{"formula": "4H-silicon carbide", "sg": "P6_3mc", "case": "silicon–silicon complex (SiC–SiC), 4H polytype, charge +1, spin 1/2, on the hexagonal site of C and the hexagonal site of C, about Cs symmetry, nucleus: Si with 2 C at 1.81 Å and 2 Si at 2.17 Å, 2.17 Å from the atom with the most spin", "xc": "DD-PBE0 on HSE06 geometries", "Voronoi spin population of the atom [electrons]": 0.133}
{"formula": "sapphire (alumina)", "case": "carbon–lanthanum complex (CAl–LaAl), charge -2, spin 1/2, about C1 symmetry, nucleus: Al with 6 O at 1.78 to 2.05 Å, 2.8 Å from the atom with the most spin", "xc": "DD-PBE0 on HSE06 geometries", "remark": "the isotropic part lacks core polarization", "²⁷Al isotropic hyperfine coupling constant [MHz]": 34.2, "axial part b of the aluminum-27 hyperfine interaction (A∥ = A_iso + 2b) [MHz]": 2.84}